First-principles data

O vacancy near the interface between monoclinic ZrO2(001) and amorphous SiO2, ZrO2 on top, depth 1.5 Å into m-ZrO2 measured from interface 1, 3 Zr neighbours; TASK (remark: one site in one model; includes a wider rearrangement of the stack; the same calculation in HSE06 missed its lab check); ε(+2/+1) − E_VBM (monoclinic ZrO2) 2.80 eV